## reaction Mo((CH3)3CN)2(N(CH3)2)2* → Mo((CH3)3CN)2(CH3NCH2)(N(CH3)2)* + H* on Mo(110) precovered with 1.1 (CH3)3CN per nm², 1.75 nm² surface supercell
harmonic transition-state theory on RPBE//rev-vdW-DF2 results
remark: may be too fast, as any rise to the separated fragments isn't counted
log10 of the probability of reaction per impinging gas molecule at 300 °C, provided the layer does not block it: -18.6